DFT results

We ran r2SCAN+rVV10 on a short-circuited TaN(111)/HfO₂(001)/TaN(111) capacitor with Ta-terminated electrodes and monoclinic P21/c HfO₂ (8 cation planes thick, clamped to the polar phase's lattice, twofold axis a along the polar phase's long axis, rock-salt TaN strained to fit the film, abrupt single-domain model, at the wider of its two interfaces) (remark: not checked against measurements; the film reconstructed here) and found that its areal density of O(film)–Ta(electrode) contacts is 19.1 per nm², its shortest contact distance between film O and electrode Ta atoms is 2.07 Å, its average contact length d_avg from oxygen in the film to tantalum in the electrode is 2.22 Å, its areal density of Hf(film)–Ta(electrode) contacts is 29.3 per nm², its shortest contact distance between film Hf and electrode Ta atoms is 2.80 Å and its average contact length d_avg from hafnium in the film to tantalum in the electrode is 3.33 Å.